{"compound": "gaseous W(PF3)2", "system": "name: bis(trifluorophosphine)tungsten", "method": "binary-encounter-Bethe (BEB) theory on Hartree-Fock orbitals with an ωB97M-V threshold", "remark": "not checked against measurements; Hartree-Fock's electronic state may differ from DFT's", "50 eV total electron ionisation (EI) cross-section [Å²]": 14.0, "70 eV total electron ionisation (EI) cross-section [Å²]": 15.6, "100 eV total electron ionisation (EI) cross-section [Å²]": 16.0, "200 eV total electron ionisation (EI) cross-section [Å²]": 13.9, "500 eV total electron ionisation (EI) cross-section [Å²]": 8.82, "1000 eV total electron ionisation (EI) cross-section [Å²]": 5.54}
{"compound": "F-terminated β-Ga2O3(010) (11.6 F/nm²)", "system": "reaction Ga* + 3 F* + H2O(g) → Ga vacancy + GaF2(OH)(g) + HF(g) at a top Ga atom (originally bonded to 3 F and 2 O), A = 1.37 nm² per surface cell", "method": "RPBE//r2SCAN+rVV10", "remark": "r2SCAN+rVV10 missed its lab check on which materials etch; the surface is metastable, as it has a lower form", "overall reaction energy, normalised to the number of atoms removed [eV]": 2.39}
{"compound": "methyl-functionalized amorphous SiO2 (model of SiOCH) with 2.8 Si-CH3/nm² and 1.4 OH/nm²", "system": "reaction O-H* + Hf(MeCp)2Me2 → O-Hf(MeCp)2Me* + CH4 (Hf(MeCp)2Me2 = dimethylbis(methylcyclopentadienyl)hafnium), A = 1.45 nm², P = 10 Pa", "method": "transition-state theory on HSE06-D3(BJ)//r2SCAN+rVV10", "remark": "not checked against measurements; one patch of a glass that a learned potential made; the slab may have a lower form", "Arrhenius activation energy for desorption of the gaseous product at 250 °C [eV]": 0.06, "log10 of the desorption rate constant of the gaseous product in s⁻¹ at 250 °C": 12.3}
{"compound": "4H-SiC", "system": "point defect Cu_{Si}, 4H polytype, charge -2, spin 1/2, on the hexagonal site of Si, about Cs symmetry, nucleus: Si with 4 C at 1.81 to 1.91 Å, 3.08 Å from the atom with the most spin, mean of 2 alike", "method": "PBEsol on HSE06 geometries", "remark": "the isotropic part lacks core polarization", "Fermi-contact hyperfine coupling a for silicon-29 [MHz]": -7.73, "²⁹Si anisotropic HFCC A_aniso (A∥ = A_iso + 2A_aniso) [MHz]": -0.96}
{"compound": "Sn(HPO4)(OH)2²⁻ ion in water solution", "system": "trigonal pyramidal, singlet, ligand bound by 1 phosphoryl O, protonated at phosphoryl O; ligand, in any protonation state: phosphate", "method": "ωB97M-V/SMD//B3LYP-D4 with 12 explicit outer waters", "total IAO charge on the outer water molecules [e]": -0.75}
{"compound": "freestanding TiO2 thin film with (001) surfaces and 2 cation layers derived from the orthorhombic α-PbO2-type structure (Pbcn)", "system": "clean slab, indexed to a 4.5 × 5.5 × 4.9 Å bulk cell", "method": "one-shot HSE06 on r2SCAN+rVV10 orbitals and geometries", "remark": "not checked against measurements; these methods wrongly put other TiO2 phases below rutile", "bulk energy difference ΔE (parent crystal minus P42/mnm rutile) [meV per cation]": -8.7}
{"compound": "tetragonal ZrO2 in P42/nmc with Si at 3.12% of the cation sites and uncompensated O vacancies at 3.12% of the O sites", "system": "cell and ions relaxed to zero stress, single Zr31SiO62 SQS cell", "method": "DFT (LDA)", "remark": "not checked against measurements", "minimum pseudocubic lattice parameter [Å]": 5.027, "intermediate-length cell edge in the pseudocubic setting [Å]": 5.028, "longest pseudocubic lattice parameter [Å]": 5.066}
{"compound": "Al vacancy on Al/Ta-terminated D022 Al3Ta(112)", "system": "bulk-terminated surface", "method": "RPBE + transition-state theory with r2SCAN vibrations", "remark": "the same calculation in r2SCAN missed its lab check on pure metals' adatoms; its lowest form is Ta vacancy plus Ta on Al's site", "log10 D_defect (cm²/s) at 300 °C, ∥ [11-1]": -18.3, "log₁₀ δD (surface mass transport, cm³/s, 100 °C, along [11-1], stoichiometric)": -48.9, "log₁₀ δD (surface mass transport, cm³/s, 300 °C, along [11-1], stoichiometric)": -34.9, "log₁₀ δD (surface mass transport, cm³/s, 400 °C, along [11-1], stoichiometric)": -31.0}
{"compound": "titanium on the gallium site with added hydrogen near the interface of a-Al2O3 on a-InGa3Zn2O8", "system": "2.2 Å deep in a-InGa3Zn2O8, measured from interface 1", "method": "HISS", "remark": "one site in one model; shallow levels aren't counted", "q(E_F = E_VBM), a-InGa3Zn2O8 [e]": 2, "stable charge state at the CBM of amorphous InGa3Zn2O8 [e]": 1}
{"compound": "a-InGaO (In:Ga = 1:2)", "system": "O atom (bonded to 2 In and 2 Ga; 3.77 Å from the defect) at interstitial H (charge +1; as a hydroxyl; nearest metals Ga at 2.4 Å, Ga at 2.4 Å, Ga at 2.7 Å, Ga at 2.8 Å and Ga at 3.0 Å)", "method": "DFT (r2SCAN)", "remark": "not checked against measurements; a learned potential made the glass; includes a lasting rearrangement of the glass; without the cell's charged background, about 0.2 eV higher per unit of positive charge; with the core hole its sign may differ", "initial-state O 1s core-level binding energy shift relative to the O average in the defect-free film [eV]": -0.29, "O 1s binding energy shift without final-state effects, relative to the same atom in the absence of the defect [eV]": -0.43}
{"compound": "surface reaction SiClCH2CHCH2_ads → SiCH2CHCH2_ads + Cl_ads on NiSi(111), Ni/Si termination", "method": "RPBE//rev-vdW-DF2", "remark": "the surface itself rearranges", "barrier height from the adsorbed reactant to the transition state [eV]": 0.37}
{"compound": "the gas-phase dissociation PH(SiH3) → PH + SiH3", "method": "ωB97M-V//ωB97X-D3(BJ)", "remark": "not checked against measurements", "ΔE_diss(0 K) [eV]": 2.89}
{"compound": "wurtzite GaN", "space_group": "P63mc", "system": "Sb on N's site, net spin 1 μB at charge +1 and 0 μB at charge 0", "method": "r2SCAN + one-dimensional multiphonon theory with HSE06 coupling", "remark": "from an extrapolated curve; such values missed their lab check badly, and real capture can be far faster", "σ_p (direct multiphonon, 300 K, q = 0) [cm²]": 1.3e-14}
{"compound": "2H-WSe2", "space_group": "P6_3/mmc, no. 194", "system": "O_{Se}-V_{Se} complex, 2H polytype, at the measured lattice, charge 0, atom: Se with 3 W at 2.52 to 2.56 Å and 1 O at 3.21 Å, 3.2 Å from the defect", "method": "HSE06 ΔSCF on r2SCAN geometries", "remark": "such values missed their lab check, which had only other elements", "Se 3d binding energy shift with respect to the pristine bulk [eV]": 0.05}
{"compound": "rearranged form of amorphous Si3N4 with NH2 and NH", "system": "one impact of a neutral 15 eV Ar atom, incident along the normal, on a line that passes 1.12 Å from N 4.2 Å below the top and 0.41 Å from Si 5.2 Å below the top, slab at 0 K, at the moment of the greatest force on the projectile", "method": "r2SCAN molecular dynamics", "remark": "the total energy wasn't well conserved; one trajectory, not a mean; a learned potential made the glass", "projectile KE [eV]": 7.75}
{"compound": "amorphous InGaZnO4 (cooled at 270 K/ps)", "system": "H atom (neighbours Ga at 1.79 Å (which has 5 O), In at 1.97 Å (5 O); nearest O at 2.45 and 2.56 Å) at an O vacancy holding one H (charge 0; as H on metal; the missing O was bonded to 2 In and 1 Ga; nearest metals In at 2.0 Å, Zn at 2.2 Å, Zn at 2.6 Å, Zn at 2.7 Å and Ga at 2.9 Å)", "method": "DFT (r2SCAN)", "remark": "not checked against measurements; a learned potential made the glass; it may ionize in a larger cell", "¹H isotropic hyperfine coupling constant [MHz]": 32, "A_min(¹H) (hyperfine principal value of smallest magnitude) [MHz]": 30.2, "second-strongest principal hyperfine coupling to the hydrogen-1 nucleus [MHz]": 31.3, "principal hyperfine parameter A_ii of ¹H (largest in magnitude) [MHz]": 34.3}
{"compound": "amorphous In-Ga-Zn oxide (In:Ga:Zn = 1:3:2)", "system": "Ga atom (bonded to 5 O at 1.88 to 2.04 Å), defect-free, quenched sample 7", "method": "DFT (r2SCAN)", "remark": "such values missed their lab check; a learned potential made the glass", "nuclear quadrupole coupling constant C_Q of ⁷¹Ga [MHz]": -18.2, "EFG asymmetry parameter η": 0.20}
{"compound": "gaseous GaFBr2⁺", "system": "doublet, cation of: dibromofluorogallium", "method": "ωB97X-D3(BJ)", "q_Hirshfeld(Ga) [e]": 0.76, "q_Hirshfeld(F) [e]": -0.20, "Hirshfeld charge per Br atom [e]": 0.22, "Hirshfeld spin density on Ga": 0.01, "Hirshfeld spin density on F": 0.00, "Hirshfeld spin on each Br": 0.50}
{"compound": "gaseous PtF6⁺", "system": "quartet, cation of: platinum hexafluoride", "method": "ωB97X-D3(BJ)", "q_Hirshfeld(Pt) [e]": 1.25, "Hirshfeld charge per F atom [e]": -0.04, "Hirshfeld spin density on Pt": 1.36, "Hirshfeld spin on each F": 0.27}
{"compound": "amorphous Al2O3 surface with an OH density of 7.2 nm⁻²", "system": "reaction [C3H7O]* + Mo(CO)6 → [C3H7O]Mo(CO)5* + CO at a full inhibitor layer of isopropanol (bound by iPrOH + OH* → C3H7O* + H2O; 3.6 per nm²), less one molecule per cell,, A = 1.11 nm², P = 10 Pa", "method": "transition-state theory on HSE06-D3(BJ)//r2SCAN+rVV10", "remark": "not checked against measurements; one patch of a glass that a learned potential made; the slab has a lower form; with estimated vibrations", "Arrhenius activation energy of the surface reaction starting from the adsorbed state at 250 °C [eV]": 1.38, "lg(k/s⁻¹) for the reaction starting from the adsorbed state, 250 °C": -0.9, "common logarithm of the rate coefficient for the reverse process (per second) at 250 °C": 8.9, "log10 of the reactive uptake coefficient at 250 °C": -11.8}
{"compound": "monoclinic HfO2", "system": "point defect Cu_{i}, μ_tot(q = +1) = 0 μB, μ_tot(q = 0) = 1 μB", "method": "hybrid DFT (HSE06)", "remark": "one charge is never the lowest (negative U); such energies were too low in their lab check", "vertical absorption energy for exciting an electron from the defect at charge 0 to the conduction band [eV]": 1.96}
{"compound": "IrSi", "space_group": "Pnma", "system": "(011) surface, outer planes as cut: Si2/Ir2/Ir2/Si2 at depths of 0.0/0.8/1.1/1.8 Å, axes: 5.6 × 3.3 × 6.3 Å", "method": "r2SCAN+rVV10//rev-vdW-DF2", "remark": "not checked against measurements", "specific surface energy [J/m²]": 2.01}
{"compound": "CH3OH* → CH3* + OH* on Si-terminated tetragonal WSi2(112)", "method": "harmonic transition-state theory on r2SCAN+rVV10//rev-vdW-DF2", "remark": "the same calculation in rev-vdW-DF2 missed its lab check on barriers; a structure isn't fully relaxed", "log10(k_f/s⁻¹) at 200 °C": 6.3, "log10(k_f/s⁻¹) at 300 °C": 7.6, "log10(k_f/s⁻¹) at 400 °C": 8.6, "300 °C reverse rate constant per site at unit coverages, log10(k/s⁻¹)": -14.7, "log10 of the reactive sticking probability at 300 °C": -1.5}
{"compound": "intermetallic Al8Mo3", "space_group": "C2/m, no. 12", "system": "stoichiometric compound, cell setting with β = 101°", "method": "r2SCAN + transition-state theory with r2SCAN vibrations", "remark": "this method missed its lab check on diffusion in compounds; a lower path may exist", "-d ln D/d(1/k_BT) at 300 °C, D being the net-transport (not tracer) diffusivity of Mo along a [eV]": 5.28, "base-10 logarithm of the net-transport diffusion coefficient of molybdenum along [100], as distinct from its tracer value, in cm²/s at 100 °C": -70.4, "base-10 logarithm of the net-transport diffusion coefficient of molybdenum along [100], as distinct from its tracer value, in cm²/s at 300 °C": -45.5, "base-10 logarithm of the net-transport diffusion coefficient of molybdenum along [100], as distinct from its tracer value, in cm²/s at 400 °C": -38.6, "a-axis diffusion prefactor D_0 for net transport of molybdenum, not tracer [cm²/s]": 8, "activation volume of the non-tracer, net-transport diffusivity of Mo in the [100] direction [atomic volumes]": 1.48}